DFT results

formula; symmetry; method; absorptive part of the interband relative permittivity at 0.5 eV; absorptive part of the interband relative permittivity at 0.75 eV; absorptive part of the interband relative permittivity at 1 eV; absorptive part of the interband relative permittivity at 1.25 eV; absorptive part of the interband relative permittivity at 1.5 eV; absorptive part of the interband relative permittivity at 2 eV
MnCo8; I4/mmm; r2SCAN; 67; 40; 33; 25; 26; 22